γ-magnesium orthogermanate / DFT-r2SCAN / absolute ratio of negative- to positive-Grüneisen mode contributions to thermal expansion at room temperature, calculated with r²SCAN 0.00 % / orientationally averaged coefficient of linear thermal expansion αL at room temperature from fully quasiharmonic r²SCAN calculations 6.9 10⁻⁶/K
Rb-Na-Bi compound RbNa₂Bi (Fm3̄m, cubic) / r2SCAN+rVV10 / absolute ratio of negative- to positive-Grüneisen mode contributions to thermal expansion at room temperature, calculated with r²SCAN 0.00 % / isentropic pressure derivative of temperature (∂T/∂p)_S at room temperature (vdW-corrected r2SCAN) 25.7 K/GPa
Mg-Ni-Al compound MgNiAl₂ (Cmcm, orthorhombic) / DFT-r2SCAN / absolute ratio of negative- to positive-Grüneisen mode contributions to thermal expansion at room temperature, calculated with r²SCAN 0.00 % / orientationally averaged coefficient of linear thermal expansion αL at room temperature from fully quasiharmonic r²SCAN calculations 14.2 10⁻⁶/K
sodium azide (I4/mcm, tetragonal) / DFT-r2SCAN / absolute ratio of negative- to positive-Grüneisen mode contributions to thermal expansion at room temperature, calculated with r²SCAN 0.00 % / Eα² at room temperature (Young's modulus E, mean linear CTE α from r2SCAN) 126.6 J/(m³ K²)